Formula & Symmetry & Theory & Heat of formation [eV atom⁻¹] \\
\hline
Na$_2$MgZnH$_6$ & R$\bar{3}$, #148 & r2SCAN meta-GGA & -0.2 \\
SrCdSiS4 & Ama2 & r2SCAN meta-GGA & -1.3 \\
Al3SiCN3 & P3m1 & r2SCAN meta-GGA & -1.3 \\
Cd(H$_2$PO$_2$)$_2$ (cadmium hypophosphite) & C2/c, #15 & r2SCAN+rVV10 & -1.2 \\
RbTl$_3$O$_2$F$_4$ & Pmc2$_1$, #26 & r2SCAN+rVV10 & -1.8 \\
Ba$_2$PtBi & Fm$\bar{3}$m, #225 & r2SCAN meta-GGA & -0.7 \\
La2Ni2As & Cmcm & r2SCAN+rVV10 & -0.8 \\
AcPd & Fm$\bar{3}$m, #225 & GGA-PBE & -0.8 \\
BaZnOS (barium zinc oxysulfide) & Cmcm, #63 & r2SCAN meta-GGA & -2.1 \\
Sr$_2$BiGaO$_6$ & I4/m, #87 & r2SCAN meta-GGA & -2.2 \\
LaAcTh4 & P3m1 & r2SCAN+rVV10 & 0.0 \\
Cs$_2$KH$_3$ & P4/mmm, #123 & r2SCAN+rVV10 & -0.3 \\